DFT results

- ZrTiN2 [R-3m], (11-20) surface, 6.2 Å film: LDA work function 3.24 eV
- ZrTiSi2 (zirconium titanium silicide) [No. 31]: r2SCAN+SOC density of states within about 0.2 eV of the Fermi level 0.256 states/eV per atom